- monoclinic GeHfSiO6 (space group P2, no. 3): DFT (PBEsol) (remark: doubtful: it includes the strain energy of another functional's geometry) energy of mixing from GeSi2O6 and GeHf2O6 in the C222 structure -2.833 meV/atom